DFT results

Ti4NbMo3C4 [R3m], neutral Mo-on-Ti antisite (site 1 of 2), 24-atom cell, from the pure elements / LDA (remark: doubtful: it includes the strain energy of another functional's geometry) / E_f: 1.09 eV
Y7Pd2Se2 [Imm2], neutral Y vacancy (next to 2 Pd and 2 Se), 33-atom cell, from the pure elements / r2SCAN / E_f: 2.51 eV
CaYPt2 [P4/mmm], neutral Pt vacancy, 32-atom cell, from the pure elements / BEEF-vdW (remark: doubtful: it includes the strain energy of another functional's geometry) / E_f: 2.02 eV
CdSn2S3 [Imm2], neutral Cd vacancy, 30-atom cell, from the pure elements / MACE-MPA-0 (machine-learned potential) (remark: doubtful: it includes the strain energy of another functional's geometry) / E_f: 1.20 eV
LiTl2GaF6 [P-3m1], neutral Li interstitial, 30-atom cell, from the pure elements / r2SCAN+SOC / E_f: 0.10 eV
Pb5SnS5Te [Cm], neutral Pb vacancy (site 1 of 5), 36-atom cell, from the pure elements / r2SCAN+rVV10 / E_f: 2.13 eV
VWCr2 [P4/mmm], neutral V-on-W antisite, 32-atom cell, from the pure elements / HSE06 (remark: doubtful: it includes the strain energy of another functional's geometry) / E_f: 0.03 eV
triclinic ordered AgSn₁.₅Ge₀.₅Te₃ [#2], neutral oxygen at an interstitial site, 36-atom supercell, elemental reference states / r2SCAN / E_f: -0.73 eV
trigonal ordered Cd₀.₈₇₅Hg₀.₁₂₅Se [#156], neutral selenium vacancy (site 1 of 8), 48-atom supercell, elemental reference states / r2SCAN / E_f: 3.15 eV
Y2NiAl4Si2 [I4/mmm], neutral Ni-on-Si antisite, 36-atom cell, from the pure elements / PBEsol (remark: doubtful: it relaxed to a cell whose proportions differ from the given one's by over 8%) / E_f: 0.23 eV
pyrite-type PdN2 [Pa-3], neutral N vacancy, 48-atom cell, Pd-rich / PBEsol (remark: doubtful) / E_f: 2.48 eV
SrPdAg4 [F-43m], neutral Pd-on-Ag antisite, 24-atom cell, from the pure elements / SOGGA (remark: doubtful: it includes the strain energy of another functional's geometry) / E_f: -0.19 eV